Computed values

[r2SCAN] tetragonal NiCu4 [I4/m], +2.4% (001) biaxial strain (remark: without LO-TO splitting): highest optical phonon frequency at Γ = 237 1/cm
[r2SCAN] tetragonal YPd2Ge2 [I4/mmm] (remark: without LO-TO splitting): highest optical phonon frequency at Γ = 261 1/cm